DFT results

MnRuAl12 [Amm2]
functional: r²SCAN
ρλ along the worst axis: 50.9 ×10⁻¹⁶ Ω m²

ZnRu2Ta [P4/mmm]
functional: r²SCAN
formation enthalpy: -0.41 eV per atom

Pb3Te2Cl2 [C2/m]
functional: r2SCAN+rVV10
computed min. direct gap (incl. SOC): 0.67 eV

NiAu6 [C2/m]
functional: r²SCAN
remark: elastically unstable
ρ: 17.5 g/cc